Simulation summary

We ran DFT (r2SCAN) on an O atom (bonded to 1 In, 1 Ga and 2 Zn; 3.41 Å from the defect) at an O vacancy holding one H (charge +1; as H on metal; the missing O was bonded to 1 In, 1 Ga and 2 Zn; nearest metals Zn at 2.1 Å, Ga at 2.1 Å, In at 2.1 Å, Zn at 2.3 Å and Zn at 3.3 Å) in amorphous InGaZnO4 (remark: not checked against measurements; a learned potential made the glass; without the cell's charged background, about 0.2 eV higher per unit of positive charge; with the core hole its sign may differ) and found that its ΔEB(O 1s, initial state) with respect to the pristine-film O average is 0.14 eV and its defect-induced initial-state shift in the O 1s binding energy of the same atom is 0.01 eV.